Calculated properties

When a freestanding (010) thin film (t = 3.96 nm) of ZrSi2 (zirconium disilicide) in No. 63 (26-atomic-layer slab, both surfaces Si-terminated, unrelaxed spacing of 2.14 Å to the subsurface Zr layer, T = 300 K, transport along [100]) is calculated with RPBE on rescaled r2SCAN geometries (remark: not checked against measurements), the ballistic Landauer conductance per unit width at μ − E_F = -0.2 eV is 17.2 G₀/nm, the ballistic Landauer conductance per unit width at μ − E_F = -0.1 eV is 16.9 G₀/nm, the ballistic Landauer conductance per unit width at μ − E_F = +0.1 eV is 18.9 G₀/nm and the ballistic Landauer conductance per unit width at μ − E_F = +0.2 eV is 20.8 G₀/nm.
When Cu on Si's site in zinc-blende SiGe in F-43m (an ordered alloy, net spin 1 μB at charge 0 and 0 μB at charge -1) is calculated with HSE06 (remark: the spin is unsure; a lower electronic state was found; from an extrapolated curve; such values missed their lab check), the energy released on relaxing charge state 0 from the equilibrium geometry of charge state -1 to its own is 0.09 eV and the electron–phonon coupling strength (Huang–Rhys factor) in charge state 0, from the geometry of charge state -1 is 9.4.
We ran r2SCAN on HSE06 geometries on the Zr_Al–Mg_Al complex in α-aluminium oxide in No. 167 (charge +1, spin 1/2, about C1 symmetry, nucleus: O with 3 Al at 1.84 to 2.02 Å and 1 Mg at 2.37 Å, with the most spin) and found that its electric quadrupole interaction constant eQV_zz/h of O-17 is -8.48 MHz and its Voronoi atomic spin population ρ is 0.523 electrons.
When the gas-phase ligand exchange SiH2I2 + BBr3 → SiHBrI2 + BHBr2 is calculated with PW6B95-D3(BJ)//ωB97X-D3(BJ) (remark: not checked against measurements), the activation enthalpy at 298 K relative to the separated reactants on the singlet surface is 65.7 kJ mol⁻¹.
We ran PBEsol ΔSCF on HSE06 geometries on an O atom (bonded to 1 Si at 1.63 Å and 2 In at 2.19 to 2.44 Å; 3.4 Å from the defect's centre; 1.8 Å into the amorphous InGaZnO4 from the interface) at an O vacancy with added N (charge -1; 1.3 Å into the amorphous InGaZnO4 from the interface) in a stack of all-amorphous SiO2-on-InGaZnO4 stack (remark: atoms' shifts narrowly missed their lab check; one small model of the interface) and found that its O 1s CLS vs. mean BE inside defect-free a-InGaZnO4 is -0.73 eV, its O 1s initial-state shift with respect to the average binding energy in the interior of the amorphous InGaZnO4 without the defect is -1.20 eV and its final-state shift ΔE_FS(O 1s) vs. the mean line inside a-InGaZnO4 without the defect is 0.47 eV.
We ran CCSD(T)//ωB97X-D3(BJ) on the gas-phase dissociative ionization e⁻ + BCl2(OSiMe3) → BCl2 + OSiMe3⁺ (rearranged) + 2 e⁻ (remark: not checked against measurements) and found that its minimum energy thermochemically required for the reaction at 0 K is 12.56 eV.
We ran rev-vdW-DF2//r2SCAN+rVV10 on the reaction SiH3(g) + H* → SiH4(g) (abstraction by a radical) at a surface C atom on H-terminated diamond(111) (0.88 nm² supercell) (remark: r2SCAN+rVV10 missed its lab check on barriers) and found that its forward reaction barrier from the adsorbed state is 0.53 eV, its saddle-point energy relative to the separated reactants is 0.35 eV, its reverse barrier height with respect to the products in their adsorbed state is 0.07 eV and its energetic span of the reaction path, desorption included (largest rise from any state to a later one) is 0.63 eV.
We ran r2SCAN-D4//ωB97X-D3(BJ) on the gas-phase ion-pair formation e⁻ + SeCl(SMe) → SeCl⁻ + SMe⁺ (rearranged) + e⁻ (remark: not checked against measurements) and found that its minimum energy thermochemically required for the reaction at 0 K is 8.11 eV.